First-principles data

amorphous InGaZnO4 (cooled at 270 K/ps), In atom (with a share of the trapped electrons; neighbours O at 2.17, 2.25 and 2.48 Å; nearest metal Zn at 2.65 Å; 3.49 Å from the defect) at interstitial H (charge -1; as a hydroxyl; nearest metals Ga at 2.5 Å, Zn at 2.6 Å, Zn at 2.7 Å, In at 2.7 Å and Zn at 2.8 Å)
functional: LAK on r2SCAN geometries
remark: such values missed their lab check, which had only other elements; a learned potential made the glass; it may ionize in a larger cell; metals trap two of the electrons, and in HSE06 such forms are almost never as stable as charge +1; includes a lasting rearrangement of the glass; the sign means little, as η is near 1
¹¹⁵In NQCC (C_Q): 356 MHz
electric field gradient asymmetry parameter: 0.98